r2SCAN+rVV10 gives the reaction Hf(MeCp)2Me(OMe) → Hf(MeCp)2(OMe)* + Me* (Hf(MeCp)2Me(OMe) = methoxo(methyl)bis(methylcyclopentadienyl)hafnium) at a full inhibitor layer of acetylacetone (enol) (bound by Hacac → C5H7O2* + ½ H2; 2.7 per nm²) on pristine W(110) (1.48 nm² supercell) (remark: not checked against measurements; the inhibitors move aside, over an unknown barrier) a ΔE, separated reactants → adsorbed products of 1.00 eV.
rev-vdW-DF2 predicts that the surface reaction BH$_2$N(C(CH$_3$)(NCH$_3$))(CH$_3$)(ads) → Me-amd(ads) + BH$_2$(ads) on Ir(111) (Me-amd: N,N'-dimethylacetamidinate) (remark: not checked against measurements; a bond is so stretched that an adsorbate may be little more than its pieces) has a reaction energy E$_{rxn}$, non-interacting separate adsorbates of 0.20 eV.
optB88-vdW//rev-vdW-DF2 gives the surface reaction HCO_ads → CH_ads + O_ads on single-crystal Cu(111) (remark: not checked against measurements) a reaction energy E$_{rxn}$, non-interacting separate adsorbates of 0.63 eV.
ωB97M-V//r2SCAN+rVV10 predicts that the reaction O-H* + Ru(EtCp)2 → O-Ru(EtCp)* + EtCpH (Ru(EtCp)2 = bis(ethylcyclopentadienyl)ruthenium) at a full inhibitor layer of pivalic acid (bound by tBuCOOH + OH* → C5H9O2* + H2O; 2.8 per nm²), less one molecule per cell, on amorphous SiO$_2$ surface with an OH density of 4.1 nm⁻² (1.45 nm² supercell) (remark: not checked against measurements; one patch of a glass that a learned potential made; the slab has a lower form) has a ΔE, separated reactants → adsorbed products of 0.56 eV.